Calculated properties

Within DFT (r2SCAN), wurtzite ZnO with Ca on 25% of the cation sites (stress-free, one quasi-random Zn36Ca12O48 cell) (remark: not checked against measurements) is found to have a √(C$_{33}$^D/ρ) of 5.93 km s⁻¹.